Calculated properties

compound, space group, system, theory, remark, result
tetragonal Rb₂TeO₂F₄, "I4/m, #87", -, SevenNet-0 (machine-learned potential), -, elastic modulus C44 6.55 GPa; VRH Poisson's ratio 0.264; v_L (polycrystal) 2.297 km s⁻¹; isotropic aggregate V_S 1.300 km s⁻¹; elastic-constant Debye temperature T_D 156.1 K
monoclinic SnPt₂MoSe₈, "P2/m, #10", -, r2SCAN, -, density of electronic states g(E) within roughly 0.4 eV on either side of the Fermi level 0.337 states/eV per atom
CdNb2O6, Pbcn, -, MACE-MPA-0 (machine-learned potential), -, cell volume per atom 13 A^3/atom
trigonal Rb₂Sn₂PBi, "P3m1, #156", -, PBEsol+D3(BJ), -, formation energy -0.3 eV atom⁻¹
tetragonal Ba₂Au₄Zn₃Ga, "P4̄m2, #115", (001) plane strained biaxially by +4.5%, r2SCAN, -, cell volume per atom 24 A^3/atom
cubic Sr₆In₂O, "Fm3̄m, #225", -, PBEsol, without LO-TO splitting, top zone-centre optical mode 257 cm⁻¹
AuAgO2, R-3m, -, rSCAN, -, density of electronic states g(E) within roughly 0.2 eV on either side of the Fermi level 0.427 states/eV per atom; mean Fermi velocity ⟨v_F⟩ 3.334 10⁵ m/s
monoclinic ordered Sr₀.₅Ca₀.₅PdGa₂Si, "C2, #5", -, HSEsol, -, cell volume per atom 18 A^3/atom